Calculated properties

formula  theory  result
rubidium hydride (110) [Fm3̄m]/hafnium oxide (110) [Pca2₁] heterojunction  r2SCAN+rVV10 with HSE06 band edges  valence offset (film less substrate) 1.60 eV; conduction offset (film less substrate) -0.54 eV
NdCd(100) [Pm3̄m]/titanium carbide (100) [Fm3̄m]  r2SCAN+rVV10  work of separation 2.18 J/m²; shortest distance across 2.51 Å; contact potential -1.75 eV